Calculated properties

a free-standing (110) film of 6 cation layers cut from rutile (P42/mnm) TiO2 (2×1 cell, bare, doped with 1 Zr for Ti per 38 Å² cell, dopants in the second cation layer) was studied in LDA on r²SCAN+rVV10 geometries (remark: not checked against measurements), where its solution energy (taking up monoclinic ZrO2 and giving off rutile TiO2) equals 0.562 eV per Zr and its doping-induced change in the vacuum level difference (dopant-side surface minus opposite surface) equals 0.22 eV.